First-principles data

crystal	symmetry	case	functional	result
cubic platinum	Fm-3m, #225	Si solute substituting for Pt at the 60° dislocation with Burgers vector 1/2⟨110⟩, Burgers vector 1/2⟨110⟩, line along ⟨110⟩, glide plane (111), one defect per 8.3 Å of line	PBEsol	distance from Si to its nearest atom (at the core) 2.31 Å; Löwdin charge of Si (at the core) -0.11 e; distance of its best site from the core's centre 2.6 Å; excess Voronoi volume of its best site in the clean core 7.7 %
cubic carbon	Fd-3m, #227	silicon on the carbon site at the undissociated 60° dislocation, Burgers vector 1/2⟨110⟩, line along ⟨110⟩, glide plane (111), core structure: glide set, with a 5/7 ring and its core atoms paired along the line, one defect per 10.1 Å of line	r²SCAN	distance from Si to its nearest atom (in the bulk, charge 0) 1.72 Å; Löwdin charge of Si (in the bulk, charge 0) 1.27 e; relaxation volume (in the bulk, charge 0) 9.0 Å³